{"formula": "Ta–O bond cleavage in TaO(OH)2-OTaO(OH)2 (a cluster model of Ta2O5) by HF2⁻ in aqueous solution", "case": "1 more explicit water molecule(s), etchant 1 M, mechanism in which the metal first takes up the new group", "xc": "PBE0-D3(BJ)/SMD//B3LYP-D4", "remark": "this method missed its lab check; the metal has fewer neighbors than in many solids, so may react far more easily than its film; the metal may hold too few waters; with so few waters the barrier may be far off; ωB97M-V's barriers on metals are below measured ones; forms with a further bridge, which can be much lower, were left out", "Gibbs energy barrier at 25 °C (largest rise from the reactants or any minimum reached first) [kJ/mol]": 53.0, "log10 of the Eyring rate per bond in s⁻¹ (25 °C, 1 mol/L of etchant)": 3.5}
{"formula": "the aqueous cleavage of the Ge-Si bond of Ge(SiH3)2(OH)-SiH3 (a cluster model of SiGe) by acid hydrolysis with H3O⁺", "case": "3 further explicit waters, etchant at 1 mol/L, an alternative to the lowest path found, dissociative path", "xc": "PBE0-D3(BJ)/SMD//B3LYP-D4", "remark": "this method missed its lab check; rough, as a constrained structure stands in for a saddle; probably too high, as the hydronium must stay beside the bond; ωB97M-V's barriers for Ge and SiGe are far above those from measured etch rates", "Gibbs energy barrier at 25 °C (largest rise from the reactants or any minimum reached first) [kJ/mol]": 185.7}
{"formula": "aqueous Sc(OH)F(H2O)-OSc(OH)2(H2O) + HF + H3O⁺ reaction (Sc–O cleavage, Sc2O3 cluster model)", "case": "3 additional explicit water molecules, 1 M pre-associated etchant, alternative to the lowest pathway found, incoming group binds to the metal first", "xc": "r2SCAN-D4/SMD//B3LYP-D4", "remark": "this method missed its lab check; the metal has fewer neighbors than in many solids, so may react far more easily than its film; the metal may hold too few waters; ωB97M-V's barriers on metals are below measured ones; forms with a further bridge, which can be much lower, were left out", "Gibbs energy barrier at 25 °C (largest rise from the reactants or any minimum reached first) [kJ/mol]": 49.6}
{"formula": "Sn–O bond cleavage in Sn(OH)3-OSn(OH)3 (a cluster model of SnO2) by OH⁻ in aqueous solution", "case": "3 extra explicit H2O, [etchant] = 1 M, hydrolysis pathway", "xc": "ωB97M-V/SMD//B3LYP-D4", "remark": "this method missed its lab check; the metal has fewer neighbors than in many solids, so may react far more easily than its film; the metal may hold too few waters; ωB97M-V's barriers on metals are below measured ones; forms with a further bridge, which can be much lower, were left out", "Gibbs energy barrier at 25 °C (largest rise from the reactants or any minimum reached first) [kJ/mol]": 45.2}